First-principles data

| Formula | Space group | Method | Remark | Total magnetic moment per atom [μ_B/atom] |
|---|---|---|---|---|
| Cd4SiS6 | #9 | r2SCANh | - | 0.00 |
| CaBeVN3 | #9 | r²SCAN | - | 0.00 |
| ramsdellite TiO2 | Pnma | HSE06 | - | 0.00 |
| ScCoSi2 | #166 | r²SCAN | - | 0.00 |
| Ta2AsTe2 | #166 | r2SCAN+rVV10 | - | 0.00 |
| Cr3AsN | I4/mcm | PBE | - | 0.12 |
| NdBiCuO4 | I4mm | vdW-DF3-opt2 | 4f moments left out; the magnetic order is undecided | 0.01 |
| MgRu5Sn4 | R-3m | r²SCAN | - | 0.00 |
| KPt2Si2 | #139 | r²SCAN | - | 0.00 |
| CuAuI2 | #12 | r2SCAN+rVV10 | - | 0.00 |
| ilmenite-type ZnSiO3 | - | PBE | - | 0.00 |
| Ho3Cu3Bi4 | #220 | PBE | 4f moments left out | 0.00 |
| Tl2PtS3 | #11 | r²SCAN | - | 0.00 |
| La2GaGe2 | #38 | r²SCAN | - | 0.10 |
| AgHgOBr | #14 | r2SCAN+rVV10 | - | 0.00 |
| ThI3F | #36 | r2SCAN+rVV10 | - | 0.00 |
| K2Eu2Ti3O10 | #139 | r²SCAN | - | 0.71 |
| TlCo4S4 | Cmmm | r²SCAN | - | 0.23 |
| NH4SF3 | P-1 | r2SCAN+D4 | - | 0.00 |
| MgBe2O3 | #9 | r²SCAN | - | 0.00 |
| perovskite NaMgH3 | - | PBE | - | 0.00 |
| monoclinic GaTe | #12 | PBE | - | 0.00 |
| ordered Zr2.5Ti0.5O | #47 | r²SCAN | - | 0.00 |
| Ni12GeSi6 | R-3m | PBE | - | 0.00 |